DFT results

r2SCAN0 predicts that Ba₄PI₄Br [C2/m] (remark: doubtful: it includes the strain energy of another functional's geometry) has a ΔE_mix vs. C2/m Ba₄PI₅ and C2/m Ba₄PBr₅ of 12.03 meV per atom.
PBEsol predicts that Ba₄PI₂Br₃ [Cm] (remark: doubtful: the cell and its end members may not have kept one structure) has a ΔE_mix vs. C2/m Ba₄PI₅ and C2/m Ba₄PBr₅ of 9.919 meV per atom.